Computed values

Within PW91, the (100) surface plane of intermetallic TiNbCu$_{2}$ (P2/m) (9.6 Å film) is found to have a vacuum work function of 3.82 eV.
The (0001) surface plane of Ni3Ti-type Pd$_{3}$Ti (11.3 Å film) was studied in DFT (PBE), where its vacuum work function equals 4.97 eV.
Within DFT (PBEsol), a (111)-cut slab of tungsten (about 7 Å thick, with Ti for the outermost W) is found to have a vacuum work function of 3.41 eV.
Within DFT-LDA, a (001)-cut slab of intermetallic CuAl$_{5}$ (about 13 Å thick ({111} on the underlying cubic axes)) is found to have a vacuum work function of 4.31 eV.
Within DFT (PBE), $\mathrm{P_{S}}$ in a sheet of Ge$_{2}$SSe (under -1.2% of biaxial strain in its plane, 25% P) is found to have a vacuum work function of 4.86 eV.
Within DFT (PBEsol), the (010) surface plane of intermetallic WMo (Cmmm) (9.0 Å film) is found to have a vacuum work function of 4.84 eV.
The (010) surface plane of intermetallic TaW$_{2}$Mo$_{3}$ (Cmm2) (4.5 Å film) was studied in vdW-DF-cx, where its vacuum work function equals 4.32 eV.
The (10$\bar{1}$0) surface plane of hafnium tantalum carbide HfTa$_{2}$C$_{3}$ (P$\bar{3}$m1) (11.0 Å film) was studied in DFT (PBEsol), where its vacuum work function equals 4.48 eV.
The (110) surface plane of intermetallic Ta$_{2}$MoCo (Fm$\bar{3}$m) (4.5 Å film) was studied in DFT-LDA, where its vacuum work function equals 4.31 eV.
The (110) surface plane of B1 tantalum carbide (11.1 Å film) was studied in DFT (PBEsol), where its vacuum work function equals 4.18 eV. In the lab, TaC (Fm-3m) shows a work function of 3.8 eV.
Within r2SCAN+D4, Sb substituting for Se in a sheet of In2SeS (25% Sb) (remark: doubtful) is found to have a vacuum work function of 6.05 eV.
Within DFT (PBE), the (010) surface plane of orthorhombic iron tetraboride (7.9 Å film) (remark: doubtful) is found to have a vacuum work function of 5.77 eV.
Within DFT (PBE), the (001) surface plane of orthorhombic nickel germanide (8.8 Å film) is found to have a vacuum work function of 4.50 eV.
The (110) surface of CoNiGeSi (Pmm2) (6.7 Å film) was studied in DFT (PBEsol), where its vacuum work function equals 4.78 eV.
Within DFT (PBEsol), the (11$\bar{2}$0) surface plane of dibarium nitride (R$\bar{3}$m) (7.9 Å film) is found to have a vacuum work function of 1.98 eV.
Within DFT (PBE), a (110) film of MgO (about 10 Å thick, with Ni for the outermost Mg) is found to have a vacuum work function of 5.58 eV.
The (100) surface plane of copper manganese arsenide CuMnAs (P4/nmm) (5.3 Å film) was studied in DFT (PBEsol) (remark: not the ground state), where its vacuum work function equals 4.53 eV.
A (0001)-cut slab of silver (about 7 Å thick) was studied in DFT (PBE), where its vacuum work function equals 4.45 eV.
Within vdW-DF-C09, the (001) surface plane of titanium nitride (10.5 Å film) is found to have a vacuum work function of 2.94 eV. As measured, TiN (Fm-3m) has a work function of 3.74 eV.
The (111) surface plane of iron germanide Fe$_{3}$Ge (Pm$\bar{3}$m) (4.2 Å film) was studied in r2SCAN meta-GGA, where its vacuum work function equals 4.64 eV.
Within r2SCAN meta-GGA, the (101) surface plane of lanthanum bismuth oxide La$_{2}$BiO$_{2}$ (I4/mmm) (11.6 Å film) is found to have a vacuum work function of 1.49 eV.
The (10$\bar{1}$0) surface plane of zirconium vanadium nitride ZrV$_{2}$N$_{3}$ (P$\bar{3}$m1) (10.5 Å film) was studied in r2SCAN meta-GGA, where its vacuum work function equals 4.35 eV.
Within DFT (PBEsol), the (110) surface plane of intermetallic CoNiAl$_{2}$ (P4/mmm) (4.0 Å film) is found to have a vacuum work function of 4.83 eV.
The (11$\bar{2}$0) surface plane of intermetallic RuMo (R$\bar{3}$m) (6.9 Å film) was studied in DFT (PBEsol), where its vacuum work function equals 4.00 eV.